V_O near the a-HfO₂/a-In₂O₃ interface, 2.4 Å into the amorphous In2O3 from interface 1, total charge +2, reaction: H in the O vacancy + H on a nearby anion → the vacancy + H2 by r2SCAN + transition-state theory with a kT/h prefactor (remark: one path at one site in one model; may include a change elsewhere in the stack; the reactants have a lower arrangement; not checked against measurements) => base-10 logarithm of the zero-point-corrected forward rate in s⁻¹ at 125 °C -0.9, base-10 logarithm of the zero-point-corrected forward rate in s⁻¹ at 400 °C 5.0
CH₃N* dissociation to CH₂N* + H* on the (110) face of the γ phase of TiAl, Al-terminated by rev-vdW-DF2 => breaking C-H bond distance at the TS 1.57 Å, rigid-slab imaginary frequency at the first-order saddle point, given as a positive number 952 cm⁻¹, Bader charge on the adsorbate in the transition state (net) -2.04 e, ZPE(TS) − ZPE(reactant state) -0.11 eV
Ag [Fm-3m, #225], free-standing [110] nanowire (d = 0.55 nm), 4 atoms per period by PBEsol on rescaled r2SCAN geometries => density of states at the Fermi level 0.260 states/(eV atom)
gas-phase ion-pair formation e⁻ + RuMeF2 → RuMeF⁺ + F⁻ + e⁻ by r2SCAN-D4//ωB97X-D3(BJ) (remark: not checked against measurements) => thermochemical threshold at 0 K 9.91 eV
TiCl4 adsorbed on bare Cu2O(111), coverage 0.81 per nm², intact by r2SCAN+rVV10 (remark: not checked against measurements; distant slab atoms move, so it may depend on the cell's size; the surface is metastable, as it has a lower form) => E_slab+ads − E_slab − E_ads,free -3.08 eV
pseudomorphic V/Mo(100), 3 atomic layers by r2SCAN+rVV10 (remark: the slab's magnetism may be an artefact) => work function Φ 3.85 eV, minimum interatomic distance between the first monolayer and substrate Mo 2.68 Å, first-layer Bader charge per atom 0.48 e, size of the outermost atomic layer's Hirshfeld spin moment, per atom 1.43 Bohr magnetons, d-band centre of the outermost atomic layer, referenced to the Fermi energy 0.80 eV
dissociative electron capture by gaseous AlCl₂(NC₄H₈) to give AlCl(NC₄H₈) + Cl⁻, ligand: pyrrolidino by B2GP-PLYP-D3(BJ)//ωB97X-D3(BJ) (remark: not checked against measurements) => thermochemical threshold at 0 K 1.54 eV
regular O site near the interface between amorphous InGaZnO₄ and amorphous HfO₂ on top of it, 2.0 Å into the amorphous InGaZnO4 from interface 2, total charge +1, reaction: O-H → H on another O, sought towards the channel's middle by HISS + transition-state theory with a kT/h prefactor (remark: one path at one site in one model; may include a change elsewhere in the stack; more than one step, with one saddle converged; not checked against measurements) => base-10 logarithm of the zero-point-corrected forward rate in s⁻¹ at 125 °C 0.5, base-10 logarithm of the zero-point-corrected forward rate in s⁻¹ at 400 °C 5.8, log10 k_−1 (k_−1 in s⁻¹, reverse step, ZPE-corrected) at 125 °C -6.7, log10 k_−1 (k_−1 in s⁻¹, reverse step, ZPE-corrected) at 400 °C 1.5
bare W(110) surface, reaction Ru(tmm)(CO)3 → C7H5O3Ru* + H* (by C-H scission; Ru(tmm)(CO)3 = tricarbonyl(trimethylenemethane)ruthenium) at a full inhibitor layer of butanethiol (bound by BuSH → C4H9* + S* + ½ H2; 2.7 per nm²), slab cell with a surface area of 1.48 nm² by optB88-vdW//r2SCAN+rVV10 (remark: not checked against measurements; an unconfirmed saddle; the inhibitors move aside, over an unknown barrier) => energy of the transition state with respect to the separated reactants 0.47 eV, barrier height measured from the adsorbed state 1.20 eV, TS energy on the inhibited surface relative to that on the uninhibited surface, each at its best site 5.05 eV
the gas-phase dissociative electron attachment e⁻ + TiCp → Ti + Cp⁻ by ωB97M-V//ωB97X-D3(BJ) (remark: not checked against measurements; a ground state's spin is unsure) => thermochemical threshold at 0 K 1.60 eV
one added water molecule (whole or as two hydroxyls) in amorphous In-Zn oxide (In:Zn = 1:1), at a site beside a void where it rests at charge 0 as two hydroxyls, with O bonded to Zn at 1.95 Å, Zn at 2.12 Å, In at 2.15 Å, and O bonded to Zn at 2.01 Å, Zn at 2.14 Å, Zn at 2.23 Å, Fermi level at the conduction band minimum, against water vapour by DD-PBE0 (remark: a learned potential made the glass; not checked against measurements, and a related check on crystals missed; without dispersion; one site in one model; includes a lasting rearrangement of the glass) => formation energy in charge state 0 -0.62 eV
first transition state in the aqueous cleavage of the Si-O bond of Si(OH)3-OGe(OH)3 (a cluster model of SiGe's oxide) by HF2⁻, 3 further explicit waters, etchant at 1 mol/L, associative path; at this point: Si-F forms and H transfer by B3LYP-D4/C-PCM => distance between the central Si and the leaving O 1.641 Å, modulus of the imaginary frequency ωi 195 cm⁻¹, incipient Si–F bond length 2.211 Å, entering group–reaction centre–leaving group angle 85 degrees
monoclinic As2Se3 [P21/c], interstitial F by DFT-HSE06 (remark: a lower state may be missing; a charge may not be stable; the guest may have taken a host atom's site; this method missed its lab check) => (+3/+1) defect level above the top of the valence band 0.06 eV, (+3/+1) defect level below the bottom of the conduction band 2.00 eV
non-crystalline In–Ga–Zn oxide with [In]:[Ga]:[Zn] = 1:3:2, Zn atom (bonded to 4 O; 3.88 Å from the defect) at interstitial H (charge -1; as a hydroxyl; nearest metals Zn at 2.5 Å, In at 2.7 Å, Ga at 2.8 Å, In at 2.8 Å and In at 3.0 Å) by DFT-r2SCAN (remark: such values missed their lab check; a learned potential made the glass; metals trap two of the electrons, and in HSE06 such forms are almost never as stable as charge +1; includes a lasting rearrangement of the glass) => zinc-67 quadrupolar coupling C_Q 16.9 MHz, electric field gradient asymmetry parameter 0.74
loss of PH₃ from TiF₄(PH₃) to give TiF₄ in the gas phase by r2SCAN-D4//ωB97X-D3(BJ) (remark: not checked against measurements) => D_0 0.21 eV
p(2×2) asymmetric-dimer model of clean Si(100), one impact of a neutral 25 eV Ar atom, normal incidence, aimed 0.1 Å from the topmost Si atom, impact parameters 0.10 Å to top-layer Si and 1.82 Å to Si lying 1.4 Å below the top, slab temperature 0 K, depth measured from the topmost host atom (negative above it) by r2SCAN molecular dynamics (remark: one trajectory, not a mean) => depth coordinate of the projectile at time 57.2 fs -0.54 Å, depth coordinate of the projectile at time 98.5 fs -0.19 Å, depth coordinate of the projectile at time 182.1 fs 0.12 Å, depth coordinate of the projectile at time 260.1 fs -0.27 Å, depth coordinate of the projectile at time 323.1 fs -1.30 Å, depth coordinate of the projectile at time 383.1 fs -2.47 Å
gas-phase dissociative ionization e⁻ + SiCl(NMe2)2 → SiCl(NMe2)⁺ + NMe2 + 2 e⁻ by PBE0-D3(BJ)//ωB97X-D3(BJ) (remark: not checked against measurements) => thermochemical threshold at 0 K 10.42 eV
amorphous In-Ga-Zn oxide (In:Ga:Zn = 2:3:1), In atom (bonded to 5 O and 1 H; to 6 O without the defect; 1.80 Å from the defect) at an O vacancy holding two H (charge 0; as two H on metals; the missing O was bonded to 2 In, 1 Ga and 1 Zn; nearest metals In at 1.8 Å, Ga at 2.1 Å, Zn at 2.4 Å, In at 2.4 Å and In at 3.4 Å) by DFT-r2SCAN (remark: not checked against measurements; a learned potential made the glass; with the core hole its sign may differ) => In 1s BE shift (initial state only) vs. mean In BE of the defect-free film 0.55 eV, initial-state In 1s core-level shift (CLS) from the same atom's binding energy in the pristine structure 0.39 eV
transition state for inward diffusion of O at CoSi(100) with mixed Co/Si termination, between the most favorable on-surface site and the most favorable site in the first 2.15 Å below the surface, 1.3 O atoms/nm² by rev-vdW-DF2 => largest shift in a host atom's position 0.73 Å, host deformation energy 2.35 eV
electron ionization of gaseous Hf(NH₂)₂ with neutral loss of Hf(NH₂) to leave NH₂⁺ and 2 free electrons by B2GP-PLYP-D3(BJ)//ωB97X-D3(BJ) (remark: not checked against measurements; the spin-orbit correction may lower a closed shell slightly too much) => thermochemical threshold at 0 K 15.56 eV
gas-phase dissociative electron attachment e⁻ + IrCp(SMe2) → Ir(SMe2)⁻ + Cp by ωB97M-V//ωB97X-D3(BJ) (remark: not checked against measurements; a ground state's spin is unsure) => thermochemical threshold at 0 K 3.12 eV
amorphous Ta2O5 with 4.7 OH per nm², inhibitor layer of acetic acid (bound by AcOH + OH* → C2H3O2* + H2O), 1.27 nm² cell by HSE06-D3(BJ)//r2SCAN+rVV10 (remark: r2SCAN+rVV10 missed its lab check on layers' densities and losses; one patch of a glass that a learned potential made; the slab has a lower form) => reaction energy per molecule for raising the grafting density from 0 to 0.8 nm⁻² -0.61 eV, reaction energy per molecule for raising the grafting density from 0.8 to 1.6 nm⁻² -0.54 eV, reaction energy per molecule for raising the grafting density from 1.6 to 2.4 nm⁻² -0.22 eV, reaction energy per molecule for raising the grafting density from 2.4 to 3.1 nm⁻² -0.09 eV, reaction energy per molecule for raising the grafting density from 3.1 to 3.9 nm⁻² -0.05 eV
the gas-phase ion-pair formation e⁻ + CH3CO → CMe⁺ + O⁻ + e⁻, parent molecule: acetyl radical by ωB97M-V//ωB97X-D3(BJ) (remark: not checked against measurements) => thermochemical threshold at 0 K 14.66 eV
CH₃CH₂OH* dissociation to CH₃CH₂O* + H* on F/Mo(110) with 10.7 F atoms/nm², lateral cell area: 1.12 nm² by harmonic transition-state theory on RPBE//rev-vdW-DF2 (remark: the layer has a lower arrangement that the search missed; the barrier may be too high, as the path starts above the reactants' lowest state; any barrier to entering the layer is left out) => log10 of the reactive sticking coefficient at 300 °C, neglecting site blocking by the layer -7.5
InGaZnO₄ with an amorphous structure, 14 non-hydroxyl O atoms (those within 4 Å of the defect) at interstitial H (charge +1; as a hydroxyl; nearest metals Ga at 2.3 Å, Zn at 2.6 Å, In at 2.8 Å, In at 2.9 Å and In at 3.0 Å) by DFT-r2SCAN (remark: not checked against measurements; a learned potential made the glass; includes a lasting rearrangement of the glass; without the cell's charged background, about 0.2 eV higher per unit of positive charge) => mean O 1s binding energy shift in the initial-state approximation, relative to the same atoms without the defect -0.05 eV
gaseous 4-FC6H4NH2, name: 4-fluoroaniline by binary-encounter-Bethe (BEB) theory on Hartree-Fock orbitals with an ωB97M-V threshold (remark: not checked against measurements) => electron-impact TICS at 8 eV 0.00483 Å², electron-impact TICS at 10 eV 0.487 Å², electron-impact TICS at 12 eV 1.20 Å², electron-impact TICS at 15 eV 2.39 Å², electron-impact TICS at 20 eV 4.97 Å², electron-impact TICS at 30 eV 9.49 Å²
sixth intermediate in the aqueous cleavage of the Si-N bond of Si(NH2)2F-NHSiH3 (a cluster model of silicon nitride) by water (helped by NH4⁺), 3 further explicit waters, etchant at 1 mol/L, associative path; at this point: adduct by B3LYP-D4/C-PCM => distance between the central Si and the leaving N 1.967 Å
reaction Rh(C2H4)2Cp(g) + 5/4 CH3CH2OH(g) → Rh(s) + 5/4 CH2CO(g) + 9/2 C2H4(g) by rev-vdW-DF2 (remark: this method missed its lab check, putting depositions too far uphill) => ΔE_rxn (electronic) 2.94 eV, reaction free energy at 200 °C with each gas at 1 bar -0.16 eV, reaction free energy at 300 °C with each gas at 1 bar -0.73 eV, reaction free energy at 400 °C with each gas at 1 bar -1.30 eV
4H-SiC [P6₃mc, #186], gallium on the silicon site (Ga(Si)), 4H polytype, Si(h) site, q = -1, no phonon-carrier scattering, directionally averaged by HSE06 (partly with r2SCAN force constants) + T-matrix and Boltzmann transport (remark: the same calculation in r2SCAN missed its lab check on dopants that give free carriers; the defect's scattering is probably a little low; from a small supercell, whose images affect the defect strongly) => 300 K lattice thermal conductivity at a defect density of 1E17 cm-3 470 W/m·K, lattice component of the thermal conductivity at 300 K with 1 × 10¹⁸ defects per cm³ 456 W/m·K, lattice thermal conductivity at 300 K for a defect concentration of 1 × 10¹⁹ cm⁻³ 381 W/m·K, lattice thermal conductivity κL (300 K, 1e20 defects/cm³) 226 W/m·K, phonon thermal conductivity at 300 K and a defect density of 1 × 10²¹ cm⁻³ 100 W/m·K
germanium dangling bond with two Si back-bonds and one Ge back-bond near the SiO₂/Si₀.₅Ge₀.₅(001) interface, Si₀.₅Ge₀.₅ relaxed, 0.9 Å into the Si0.5Ge0.5 from interface 1, total charge 0, reaction: Ge• + H2O → Ge-OH + H by DFT-HSE06 (remark: one path at one site in one model; the released atom ends up bonded, not free; not checked against measurements) => relative energy of the initial state (zero: separated neutral dangling bond and H₂O gas molecule) 0.04 eV, saddle-point energy relative to the neutral dangling bond and H₂O at infinite separation 1.08 eV
the product complex of the gas-phase silylation Mo(CH2CHCH2)Cp(CO)2 + Si2H6 → Mo(SiH3)Cp(CO)2 + SiH3CH2CHCH2, singlet by ωB97X-D3(BJ) => S_rel (298 K, 1 bar, separated reactants as zero) -175.4 J/(mol K), r(C-Si) for the shorter additional inter-reactant bond 2.54 Å, MBO(C–Si) for the shorter additional inter-reactant bond 0.13, C–Si bond length for the longer additional bond between the two reactants 2.89 Å, bond order (Mayer) of the longer extra carbon–silicon bond joining the two reactants 0.12, overall charge on the first reactant's atoms by Hirshfeld (stockholder) partitioning 0.06 e
non-crystalline In–Ga–Zn oxide with [In]:[Ga]:[Zn] = 1:2:1, Zn atom (bonded to 5 O; to 4 O without the defect; 3.97 Å from the defect) at an O vacancy holding one H (charge -1; as H on metal; the missing O was bonded to 3 Ga; nearest metals Ga at 1.4 Å, Zn at 2.0 Å, Ga at 2.3 Å, Zn at 3.0 Å and Ga at 3.2 Å) by DFT-r2SCAN (remark: not checked against measurements; a learned potential made the glass; metals trap two of the electrons, and in HSE06 such forms are almost never as stable as charge +1; without the cell's charged background, about 0.2 eV higher per unit of positive charge; with the core hole its sign may differ) => Zn 1s BE shift (initial state only) vs. mean Zn BE of the defect-free film -0.58 eV, initial-state Zn 1s core-level shift (CLS) from the same atom's binding energy in the pristine structure -0.68 eV